crystal & case & method & remark & substitutional zinc energy relative to the most stable zinc state there [eV] & energy of the Zn–vacancy complex on Ru sites above the most stable Zn configuration there [eV] \\
\hline
Zn diffusion along the coincidence interface of Ru(0001) with O-terminated α-quartz SiO2(0001) & surface cell ratio 13:4, misorientation 13.9°, ε1 = -0.9% and ε2 = -0.9% in SiO2 & RPBE & the same calculation in r2SCAN missed its lab check; an idealized interface & 0.00 & 0.18 \\